- one Ga atom on a free-standing trigonal-prismatic (1H) WS2 monolayer missing one S atom from its upper face, deposited from above, final relaxed position, 80 atoms in the periodic sheet: HSE06+rVV10 on r2SCAN+rVV10 geometries HOMO level, with the atom-side vacuum level as zero -5.34 eV, ε_LUMO relative to E_vac on the atom's side -4.39 eV